Computed values

monoclinic WP<sub>2</sub>, Ir<sub>W</sub>, 1 in 12 by rev-vdW-DF2 (remark: doubtful: it includes the strain energy of another functional's geometry) => substitution energy E<sub>sub</sub> 0.8 eV
NbRu<sub>2</sub>Al in Fm-3m, substitutional vanadium on the ruthenium site, 1 in 16 by hybrid DFT (HSE06) => substitution energy E<sub>sub</sub> 1.1 eV
InS in Pnnm, Al<sub>S</sub>, 1 in 16 by r2SCAN+SOC => substitution energy E<sub>sub</sub> 4.2 eV
ZrNi<sub>4</sub>P<sub>2</sub> in P4<sub>2</sub>/mnm, Hf<sub>Zr</sub>, 1 in 4 by DFT-LDA (remark: doubtful: it includes the strain energy of another functional's geometry) => substitution energy E<sub>sub</sub> 0.3 eV
In2Se in P63/mmc, Pb substituting for In, 1 in 16 by DFT-LDA (remark: doubtful: it includes the strain energy of another functional's geometry) => substitution energy E<sub>sub</sub> 0.2 eV
In<sub>6</sub>As<sub>5</sub>Sb in P-1, Se<sub>As</sub> (site 2 of 3), 1 in 10 by hybrid DFT (HSE06) (remark: doubtful: it includes the strain energy of another functional's geometry) => substitution energy E<sub>sub</sub> -1.1 eV
face-centered cubic Pd, Li<sub>Pd</sub>, 1 in 27 by r2SCAN+SOC (remark: doubtful: it includes the strain energy of another functional's geometry) => substitution energy E<sub>sub</sub> -1.1 eV
fergusonite LuNbO4 in C2/c, Pb substituting for Lu, 1 in 4 by hybrid DFT (HSE06) => substitution energy E<sub>sub</sub> 8.6 eV